crystal; space group; system; theory; result
ordered ScIn₀.₅Ga₀.₅S₃; Cm; under biaxial strain of +2% in the (001) plane; r2SCAN+rVV10; computed energy gap 1.8 eV
boron nitride; P6̄m2; -; GFN1-xTB (tight binding); min. optical phonon freq. at Γ (imag. as negative) 10.58 cm⁻¹